First-principles data

oxygen vacancy with incorporated nitrogen near the interface between amorphous SiO2 and the amorphous InGaZnO4 beneath it, at a depth of 2.2 Å in amorphous InGaZnO4 from interface 1
functional: DFT-r2SCAN
remark: one site in one model; a lower structure may be missing; not checked against measurements
binding energy (positive if bound) relative to a free N atom (Fermi level at the CBM of amorphous InGaZnO4): 4.42 eV